Task: estimate the r²SCAN result for Ti2NbBi (P4/mmm).
Answer: ratio of the second-largest to the largest principal plasma energy 0.75, flat-surface solar absorptance 43 %, visible light transmittance of a film 10 nm thick 18 %, negative of the ratio of the real to the imaginary part of the permittivity at 633 nm 0.00, spectral reflectance at 633 nm 53 % and polarization contrast in reflectance at 633 nm 7 points

Q: What does r2SCAN+rVV10 give for Fe5Sn (Cmmm)?
A: The ratio of the second-largest to the largest principal plasma energy is 0.99, the flat-surface solar absorptance is 37 %, the visible light transmittance of a film 10 nm thick is 29 %, the negative of the ratio of the real to the imaginary part of the permittivity at 1550 nm is 0.86, the spectral reflectance at 1550 nm is 81 % and the polarization contrast in reflectance at 1550 nm is 4 points.

Task: estimate the r2SCAN+rVV10 result for Ta7Mo (Cmmm).
Answer: ratio of the second-largest to the largest principal plasma energy 0.97, flat-surface solar absorptance 34 %, visible light transmittance of a film 10 nm thick 33 %, negative of the ratio of the real to the imaginary part of the permittivity at 1064 nm 2.63, spectral reflectance at 1064 nm 90 % and polarization contrast in reflectance at 1064 nm 2 points

Q: What does r²SCAN give for Mg5FeRh6 (P4/mmm)?
A: The ratio of the second-largest to the largest principal plasma energy is 1, the flat-surface solar absorptance is 35 %, the visible light transmittance of a film 200 nm thick is 0.00 %, the negative of the ratio of the real to the imaginary part of the permittivity at 555 nm is 0.23, the spectral reflectance at 555 nm is 54 % and the polarization contrast in reflectance at 555 nm is 6 points.

Task: estimate the r²SCAN result for MnFeP2 (Pmc2_1).
Answer: ratio of the second-largest to the largest principal plasma energy 0.91, flat-surface solar absorptance 50 %, visible light transmittance of a film 10 nm thick 23 %, negative of the ratio of the real to the imaginary part of the permittivity at 633 nm 0.00, spectral reflectance at 633 nm 49 % and polarization contrast in reflectance at 633 nm 6 points

Task: estimate the r²SCAN result for ScNb2C3 (Pnma).
Answer: ratio of the second-largest to the largest principal plasma energy 0.91, flat-surface solar absorptance 50 %, visible light transmittance of a film 10 nm thick 31 %, negative of the ratio of the real to the imaginary part of the permittivity at 633 nm 0.00, spectral reflectance at 633 nm 41 % and polarization contrast in reflectance at 633 nm 2 points

Task: estimate the r²SCAN result for Mn3Al10 (P6_3/mmc).
Answer: ratio of the second-largest to the largest principal plasma energy 1, flat-surface solar absorptance 38 %, visible light transmittance of a film 10 nm thick 15 %, negative of the ratio of the real to the imaginary part of the permittivity at 250 nm 0.83, spectral reflectance at 250 nm 64 % and polarization contrast in reflectance at 250 nm 0 points

Task: estimate the r²SCAN result for NdAuGa3 (I4mm).
Answer: ratio of the second-largest to the largest principal plasma energy 1, flat-surface solar absorptance 38 %, visible light transmittance of a film 10 nm thick 16 %, negative of the ratio of the real to the imaginary part of the permittivity at 300 nm 0.56, spectral reflectance at 300 nm 59 % and polarization contrast in reflectance at 300 nm 3 points

Q: What does r²SCAN give for Nb3P (P4_2/n)?
A: The ratio of the second-largest to the largest principal plasma energy is 0.98, the flat-surface solar absorptance is 38 %, the visible light transmittance of a film 10 nm thick is 17 %, the negative of the ratio of the real to the imaginary part of the permittivity at 633 nm is 0.01, the spectral reflectance at 633 nm is 59 % and the polarization contrast in reflectance at 633 nm is 0 points.

Task: estimate the r²SCAN result for Ti2InC MAX phase.
Answer: ratio of the second-largest to the largest principal plasma energy 1, flat-surface solar absorptance 48 %, visible light transmittance of a film 10 nm thick 22 %, negative of the ratio of the real to the imaginary part of the permittivity at 633 nm 0.00, spectral reflectance at 633 nm 52 % and polarization contrast in reflectance at 633 nm 6 points

Q: What does r²SCAN give for Co4GaGe3 (R3)?
A: The ratio of the second-largest to the largest principal plasma energy is 0.96, the flat-surface solar absorptance is 49 %, the visible light transmittance of a film 10 nm thick is 21 %, the negative of the ratio of the real to the imaginary part of the permittivity at 633 nm is 0.00, the spectral reflectance at 633 nm is 56 % and the polarization contrast in reflectance at 633 nm is 0 points.

Task: estimate the r2SCAN+rVV10 result for ordered HgTe0.25Se0.75 (Pmn2_1) (remark: only rough, in a semimetal).
Answer: ratio of the second-largest to the largest principal plasma energy 0.92

Q: What does r²SCAN give for Fe5Co6Al (Immm)?
A: The ratio of the second-largest to the largest principal plasma energy is 0.97, the flat-surface solar absorptance is 39 %, the visible light transmittance of a film 200 nm thick is 0.00 %, the negative of the ratio of the real to the imaginary part of the permittivity at 555 nm is 0.00, the spectral reflectance at 555 nm is 53 % and the polarization contrast in reflectance at 555 nm is 1 points.

Q: What does r²SCAN give for Y4ZnSe3 (I4/mmm)?
A: The ratio of the second-largest to the largest principal plasma energy is 0.90, the flat-surface solar absorptance is 55 %, the visible light transmittance of a film 10 nm thick is 45 %, the negative of the ratio of the real to the imaginary part of the permittivity at 633 nm is 0.00, the spectral reflectance at 633 nm is 40 % and the polarization contrast in reflectance at 633 nm is 9 points.

Task: estimate the r²SCAN result for HfNb5C5 (C2/m).
Answer: ratio of the second-largest to the largest principal plasma energy 0.97, flat-surface solar absorptance 46 %, visible light transmittance of a film 10 nm thick 22 %, negative of the ratio of the real to the imaginary part of the permittivity at 633 nm 0.00, spectral reflectance at 633 nm 52 % and polarization contrast in reflectance at 633 nm 4 points

Q: What does r2SCAN+rVV10 give for ScNiGe (Pnma)?
A: The ratio of the second-largest to the largest principal plasma energy is 0.72, the flat-surface solar absorptance is 50 %, the visible light transmittance of a film 10 nm thick is 30 %, the negative of the ratio of the real to the imaginary part of the permittivity at 633 nm is 0.00, the spectral reflectance at 633 nm is 48 % and the polarization contrast in reflectance at 633 nm is 5 points.

Q: What does r²SCAN give for Li2PdIn (F-43m)?
A: The ratio of the second-largest to the largest principal plasma energy is 1, the flat-surface solar absorptance is 17 %, the visible light transmittance of a film 10 nm thick is 59 %, the negative of the ratio of the real to the imaginary part of the permittivity at 532 nm is 2.89, the spectral reflectance at 532 nm is 81 % and the polarization contrast in reflectance at 532 nm is 0 points.

Task: estimate the r²SCAN result for RhCu2Ga7 (P4/mnc).
Answer: ratio of the second-largest to the largest principal plasma energy 1, flat-surface solar absorptance 32 %, visible light transmittance of a film 10 nm thick 11 %, negative of the ratio of the real to the imaginary part of the permittivity at 532 nm 0.312, spectral reflectance at 532 nm 67 % and polarization contrast in reflectance at 532 nm 1 points

Q: What does r²SCAN give for La5Ge3 (P6_3/mcm)?
A: The ratio of the second-largest to the largest principal plasma energy is 0.85, the flat-surface solar absorptance is 51 %, the visible light transmittance of a film 10 nm thick is 27 %, the negative of the ratio of the real to the imaginary part of the permittivity at 250 nm is 0.09, the spectral reflectance at 250 nm is 42 % and the polarization contrast in reflectance at 250 nm is 1 points.

Task: estimate the r²SCAN result for Fe3Pd8 (I4/mmm).
Answer: ratio of the second-largest to the largest principal plasma energy 1, flat-surface solar absorptance 30 %, visible light transmittance of a film 10 nm thick 20 %, negative of the ratio of the real to the imaginary part of the permittivity at 633 nm 0.55, spectral reflectance at 633 nm 68 % and polarization contrast in reflectance at 633 nm 1 points

Task: estimate the r²SCAN result for MnGa4 (Im-3m).
Answer: ratio of the second-largest to the largest principal plasma energy 1, flat-surface solar absorptance 49 %, visible light transmittance of a film 10 nm thick 16 %, negative of the ratio of the real to the imaginary part of the permittivity at 633 nm 0.00, spectral reflectance at 633 nm 45 % and polarization contrast in reflectance at 633 nm 0 points

Q: What does r2SCAN+rVV10 give for Sc5S7 (C2/m)?
A: The ratio of the second-largest to the largest principal plasma energy is 0.45, the flat-surface solar absorptance is 74 %, the visible light transmittance of a film 10 nm thick is 80 %, the negative of the ratio of the real to the imaginary part of the permittivity at 633 nm is 0.00, the spectral reflectance at 633 nm is 20 % and the polarization contrast in reflectance at 633 nm is 5 points.

Task: estimate the r²SCAN result for PaHfCo2 (I4/mmm).
Answer: ratio of the second-largest to the largest principal plasma energy 1, flat-surface solar absorptance 40 %, visible light transmittance of a film 200 nm thick 0.00 %, negative of the ratio of the real to the imaginary part of the permittivity at 555 nm 0.00, spectral reflectance at 555 nm 59 % and polarization contrast in reflectance at 555 nm 1 points

Q: What does r²SCAN give for Sc2Au2Sn (P4/mbm)?
A: The ratio of the second-largest to the largest principal plasma energy is 0.45, the flat-surface solar absorptance is 38 %, the visible light transmittance of a film 10 nm thick is 18 %, the negative of the ratio of the real to the imaginary part of the permittivity at 633 nm is 0.00, the spectral reflectance at 633 nm is 60 % and the polarization contrast in reflectance at 633 nm is 2 points.

Q: What does r²SCAN give for RbAu4Zn4 (I4/m)?
A: The ratio of the second-largest to the largest principal plasma energy is 0.62, the flat-surface solar absorptance is 28 %, the visible light transmittance of a film 200 nm thick is 0.00 %, the negative of the ratio of the real to the imaginary part of the permittivity at 555 nm is 1.73, the spectral reflectance at 555 nm is 66 % and the polarization contrast in reflectance at 555 nm is 31 points.

Task: estimate the r²SCAN result for Sc3S4 (R3m).
Answer: ratio of the second-largest to the largest principal plasma energy 1, flat-surface solar absorptance 71 %, negative of the ratio of the real to the imaginary part of the permittivity at 1550 nm 0.00, spectral reflectance at 1550 nm 56 % and polarization contrast in reflectance at 1550 nm 24 points

Task: estimate the r²SCAN result for Mg2IrSn (F-43m).
Answer: ratio of the second-largest to the largest principal plasma energy 1, flat-surface solar absorptance 48 %, visible light transmittance of a film 10 nm thick 36 %, negative of the ratio of the real to the imaginary part of the permittivity at 633 nm 0.00, spectral reflectance at 633 nm 36 % and polarization contrast in reflectance at 633 nm 0 points

Q: What does r²SCAN give for BaBiSb (P2_1/m) (wavelength: 1550, thickness: 10) (remark: only rough, in a semimetal)?
A: The ratio of the second-largest to the largest principal plasma energy is 0.73.

Task: estimate the r²SCAN result for Hf2CuGa3 (Cm).
Answer: ratio of the second-largest to the largest principal plasma energy 0.82, flat-surface solar absorptance 47 %, visible light transmittance of a film 10 nm thick 25 %, negative of the ratio of the real to the imaginary part of the permittivity at 633 nm 0.00, spectral reflectance at 633 nm 48 % and polarization contrast in reflectance at 633 nm 5 points

Q: What does r²SCAN give for Heusler Co2TiSn?
A: The ratio of the second-largest to the largest principal plasma energy is 1, the flat-surface solar absorptance is 50 %, the visible light transmittance of a film 200 nm thick is 0.00 %, the negative of the ratio of the real to the imaginary part of the permittivity at 555 nm is 0.00, the spectral reflectance at 555 nm is 61 % and the polarization contrast in reflectance at 555 nm is 0 points.

Task: estimate the r²SCAN result for Y2AuAl (Amm2).
Answer: ratio of the second-largest to the largest principal plasma energy 0.54, flat-surface solar absorptance 42 %, visible light transmittance of a film 200 nm thick 0.00 %, negative of the ratio of the real to the imaginary part of the permittivity at 555 nm 0.47, spectral reflectance at 555 nm 56 % and polarization contrast in reflectance at 555 nm 10 points

Q: What does r²SCAN give for murchisite (Cr5S6) (P-31c)?
A: The ratio of the second-largest to the largest principal plasma energy is 0.85, the flat-surface solar absorptance is 65 %, the visible light transmittance of a film 10 nm thick is 52 %, the negative of the ratio of the real to the imaginary part of the permittivity at 633 nm is 0.00, the spectral reflectance at 633 nm is 31 % and the polarization contrast in reflectance at 633 nm is 3 points.